- V6MnCo (P4/mmm, #123): DFT (r2SCAN) V–Mn nearest-neighbor distance 2.53 angstrom, closest V–V contact distance 2.53 angstrom, V–Co nearest-neighbor distance 2.54 angstrom
- vanadium dioxide (Imm2, #44): r2SCAN+U V–O nearest-neighbor distance 1.68 angstrom
- Ba2Cu2NpSe5 (C2/m, #12): r2SCAN+rVV10 Cu–Se nearest-neighbor distance 2.43 angstrom, Np–Se nearest-neighbor distance 2.80 angstrom, Ba–Se nearest-neighbor distance 3.18 angstrom
- CaLaPd4 (F-43m, #216): DFT (r2SCAN) closest Pd–Pd contact distance 2.73 angstrom, Ca–Pd nearest-neighbor distance 3.21 angstrom, La–Pd nearest-neighbor distance 3.22 angstrom
- KTlAl2Cl8 (R-3, #148): r2SCAN+rVV10 Al–Cl nearest-neighbor distance 2.14 angstrom, K–Cl nearest-neighbor distance 3.16 angstrom, Tl–Cl nearest-neighbor distance 3.38 angstrom
- Ta2NiPd9 (P4/mmm, #123): DFT (r2SCAN) Ta–Pd nearest-neighbor distance 2.66 angstrom, closest Pd–Pd contact distance 2.74 angstrom, Ni–Pd nearest-neighbor distance 2.77 angstrom
- cobalt phosphosulfide (Pca2_1, #29): DFT (r2SCAN) P–S nearest-neighbor distance 2.15 angstrom, Co–P nearest-neighbor distance 2.23 angstrom
- CaMgCdF6 (P4_2nm, #102): DFT (r2SCAN) Mg–F nearest-neighbor distance 2.00 angstrom, Cd–F nearest-neighbor distance 2.21 angstrom, Ca–F nearest-neighbor distance 2.23 angstrom
- MoCrGa (I4mm): DFT (r2SCAN) Mo–Cr nearest-neighbor distance 2.57 angstrom, Cr–Ga nearest-neighbor distance 2.67 angstrom
- Y2RuInC (P4/mmm, #123): DFT (r2SCAN) Ru–C nearest-neighbor distance 1.97 angstrom, Y–C nearest-neighbor distance 2.51 angstrom, Y–In nearest-neighbor distance 3.19 angstrom
- Hf2ZrNi (P4/mmm, #123): DFT (r2SCAN) Hf–Ni nearest-neighbor distance 2.75 angstrom, Hf–Zr nearest-neighbor distance 3.13 angstrom
- TlCu5V3O13 (P-1): r2SCAN+U V–O nearest-neighbor distance 1.66 angstrom, Cu–O nearest-neighbor distance 1.89 angstrom, Tl–O nearest-neighbor distance 2.78 angstrom
- Ti3Si (I4/mmm, #139): DFT (r2SCAN) Ti–Si nearest-neighbor distance 2.72 angstrom, closest Ti–Ti contact distance 2.72 angstrom
- Ce3ZnS6 (Cmc2_1, #36): DFT (r2SCAN) Zn–S nearest-neighbor distance 2.32 angstrom, Ce–S nearest-neighbor distance 2.78 angstrom
- Pd7Ge2Te (I4/mmm, #139): DFT (r2SCAN) Pd–Ge nearest-neighbor distance 2.47 angstrom, Pd–Te nearest-neighbor distance 2.86 angstrom
- ScNi2Zn2 (C2/m, #12): DFT (r2SCAN) closest Ni–Ni contact distance 2.46 angstrom, Ni–Zn nearest-neighbor distance 2.49 angstrom, Sc–Ni nearest-neighbor distance 2.62 angstrom
- CaAgSb (P2_1/m, #11): r2SCAN+rVV10 Ag–Sb nearest-neighbor distance 2.84 angstrom, Ca–Sb nearest-neighbor distance 3.16 angstrom
- Zr8Pd3Zn (P4/mmm, #123): DFT (r2SCAN) Zr–Pd nearest-neighbor distance 2.90 angstrom, Zr–Zn nearest-neighbor distance 2.91 angstrom
- MgHfRhZn (F-43m, #216): DFT (r2SCAN) Hf–Rh nearest-neighbor distance 2.78 angstrom, Hf–Zn nearest-neighbor distance 2.78 angstrom, Mg–Rh nearest-neighbor distance 2.78 angstrom
- VPd9Bi2 (P4/mmm, #123): DFT (r2SCAN) closest Pd–Pd contact distance 2.73 angstrom, V–Pd nearest-neighbor distance 2.73 angstrom, Pd–Bi nearest-neighbor distance 2.85 angstrom
- Zr6GaSn (Pm-3, #200): DFT (r2SCAN) closest Zr–Zr contact distance 2.74 angstrom, Zr–Ga nearest-neighbor distance 3.10 angstrom, Zr–Sn nearest-neighbor distance 3.12 angstrom
- La2MnAl3 (R-3m, #166): DFT (r2SCAN) Mn–Al nearest-neighbor distance 2.84 angstrom, closest La–La contact distance 3.34 angstrom
- ScMg5 (C2/m): DFT (r2SCAN) closest Mg–Mg contact distance 3.05 angstrom, Sc–Mg nearest-neighbor distance 3.11 angstrom
- Zr2CuAl4 (Cmcm, #63): DFT (r2SCAN) Cu–Al nearest-neighbor distance 2.45 angstrom, closest Al–Al contact distance 2.59 angstrom, Zr–Cu nearest-neighbor distance 2.87 angstrom